Formula & Space group & System & Theory & Result \\
\hline
Ga$_3$P$_2$As & P3m1, No. 156 & -2.25% biaxial strain in the (0001) plane & PET-OMAD-S (machine-learned potential) & energy relative to the unstrained cell 11.56 meV/atom; mean in-plane stress, positive in tension -4.070 GPa \\
L12 TiIr$_3$ & - & - & DFT (LDA) & density of states within about 0.2 eV of the Fermi level 0.650 states/eV per atom; mean Fermi velocity 5.068 10⁵ m/s \\
ordered K$_{0.5}$Na$_{0.5}$CdBi & P4mm, No. 99 & - & PET-MAD-S 1.6 (machine-learned potential) & elastic constant C44 8.66 GPa; Poisson's ratio (Hill average) 0.290; longitudinal speed of sound in a polycrystal 2.407 km/s; transverse speed of sound in a polycrystal 1.308 km/s; elastic Debye temperature 137.7 K \\
Sn$_5$Se$_6$ & C2/m, No. 12 & - & hybrid DFT (HSE06) & density of states within about 0.4 eV of the Fermi level 0.338 states/eV per atom \\